{"compound": "Ba2GeO4", "space_group": "Pnma", "method": "r2SCANh", "static dielectric constant ε_0": 18}
{"compound": "Gd2Ti2O7", "space_group": "Fd-3m, #227", "method": "r2SCAN, with HSE06's ε∞", "static dielectric constant ε_0": 325}
{"compound": "NaLaHg2Ti4O12", "space_group": "Imm2", "method": "r2SCANh", "static dielectric constant ε_0": 174}
{"compound": "rhombohedral PbZrO3", "space_group": "R3c, #161", "method": "r²SCAN", "static dielectric constant ε_0": 59, "expt.": "PbZrO3 (Pbam): static permittivity 110 (ceramic, 293 K, at 1 MHz)"}